- Cu2MgCaP2(11-20) slab (P-3m1, #164): r²SCAN+rVV10 surface energy σ 1.1 J m-2
- Hf5As4(01-11) slab (P-3m1, #164): DFT-r2SCAN surface energy σ 1.2 J m-2
- ordered Mg0.375Cd0.375Zn0.25S(10-14) slab (R3m, #160): r²SCAN+rVV10 surface energy σ 0.7 J m-2
- Al8SnO14 (C2/m), (001) surface, on: cation: DFT-r2SCAN (remark: with the H2O split) adsorption energy for H2O bound to a cationic metal or metalloid centre -2.51 eV
- CaCu5-type LaCu5 (P6/mmm): DFT-r2SCAN net magnetization 0.0 Bohr magnetons per atom
- TiNb3Co4Ge4 (P-43m): DFT-r2SCAN (remark: the magnetic order is undecided) max. atomic moment 0.25 μB, saturation magnetisation μ_0M_s 0.00 T, Fermi-level spin polarization magnitude 0.00 %, magnetic energy difference ΔE = E_other − E_FM (lowest-energy other order) -1 meV per magnetic atom
- Hf12Li24AsN23 (R3, #146), neutral V(N) defect, at the N-rich extreme: DFT-r2SCAN defect formation enthalpy ΔH_f 4.4 eV
- ThBeN2 (Pna21, #33): r²SCANh theoretical minimum direct band gap 3.32 eV, theoretical fundamental gap including spin–orbit effects 2.70 eV, density 8.59 g/cc, formation energy ΔE_cp relative to the most competing phases -10 meV atom⁻¹ [experimental value: ThBeN2 (hexagonal): density 9.464 g/cm³ (X-ray density)]
- Pb2GaHf4NaN2 (P63/mmc, #194): DFT-r2SCAN ΔH_f -0.9 eV per atom
- CoRh3 (Pm-3m): DFT-r2SCAN net magnetization 0.9 Bohr magnetons per atom
- MnB2 (Pnma), (101) surface: DFT-r2SCAN surface energy σ 2.2 J m-2
- GaScY (I4/mmm, #139), elements: metals: DFT-r2SCAN minimum anti-site pair energy 0.75 eV
- Rh2HoP2 (I4/mmm, #139), temperature: 1600: PET-OMat difference between the highest and lowest coefficients of linear thermal expansion along the lattice axes over 300–1600 K, from molecular dynamics with a universal machine-learning interatomic potential 15.1 10⁻⁶/K
- NiTe3(0001) slab (P-3m1, #164), without spin polarization: r²SCAN+rVV10 surface energy σ 0.2 J m-2
- InKGe4Se8S2 (I-4, #82): DFT-HSE06 theoretical minimum direct band gap 3.10 eV, theoretical fundamental gap including spin–orbit effects 2.94 eV
- CoHfP(101) slab (Pnma, #62), without spin polarization: r²SCAN+rVV10 work function φ 3.6 eV